Simulation summary

Crystal, Space group, Theory, Remark, Mixing energy relative to LiOH and LiSH in the Ama2 structure [meV/atom]
Li4SO3H4, Pm, DFT (r2SCAN), doubtful: the cell and its end members may not have kept one structure, 37.87